Computed values

crystal & case & method & remark & ¹⁷O NMR quadrupolar coupling parameter C_Q [MHz] \\
\hline
amorphous InGaZnO4 of low density (5.53 g/cm³) & O atom (bonded to 3 In; 3.61 Å from the defect) at interstitial H (charge -1; as a hydroxyl; nearest metals Ga at 2.4 Å, In at 2.6 Å, In at 2.8 Å, Ga at 2.8 Å and In at 2.8 Å) & HSE06 on r²SCAN geometries & such values missed their lab check; a learned potential made the glass; the structure isn't a minimum in HSE06; metals trap two of the electrons, and in HSE06 such forms are almost never as stable as charge +1; includes a lasting rearrangement of the glass & 3.66 \\